Calculated properties

1. BH2 on Cl-precovered Rh(111) (4.0 Cl/nm²), lateral cell area: 1.01 nm²: r2SCAN+rVV10//rev-vdW-DF2 (remark: the same calculation in rev-vdW-DF2 missed its lab check on clean surfaces; the slab's lower magnetic state isn't used) formation energy ΔE_f with respect to gaseous BH3 and H2 -2.28 eV, adsorption energy penalty vs. the clean surface (positive = weaker binding) 0.25 eV